Q: What does anisotropic Eliashberg theory in PBEsol give for Cd3In in Pm-3m, cubic?
A: The superconducting temperature by anisotropic Eliashberg theory is 1.2 K.